Compound & Symmetry & Case & Method & Remark & Result \\
\hline
c-In$_2$O$_3$ & - & O$_{i}$–O$_{i}$ pair, charge +1, spin 1/2, about C1 symmetry, nucleus: In with 6 O at 2.08 to 2.23 Å, 3.13 Å from the atom with the most spin & PBEsol on HSE06 geometries & - & NQCC of ¹¹⁵In 144 MHz; net spin within the atom's Voronoi cell 0.002 electrons \\
monoclinic InGaZnO$_4$ & P2/m & Fe$_{Ga}$, Ga and Zn ordered in rows, charge +1, spin 2, about Cs symmetry, nucleus: In with 6 O at 2.13 to 2.33 Å, 3.66 Å from the atom with the most spin, mean of 2 alike & HSE06 & the sign means little, as η is near 1 & NQCC of ¹¹⁵In 191 MHz; η$_Q$ 0.91 \\